At the r²SCAN ΔSCF level, an interstitial H atom adjacent to an O vacancy in indium gallium zinc oxide in P2/m (Ga and Zn ordered in rows, charge +1, on the O site with 2 Ga at 1.88 to 2.15 Å and 2 Zn at 1.97 Å, atom: Zn with 4 O at 1.96 to 2.20 Å, 2.0 Å from the defect) (remark: such values missed their lab check, which had only other elements) shows a core-level Zn 2p binding-energy shift (relative to the perfect crystal) of 0.86 eV, an initial-state part of the Zn 2p shift (relative to the perfect crystal) of 1.13 eV and a final-state (screening) part of the Zn 2p shift (relative to the perfect crystal) of -0.27 eV.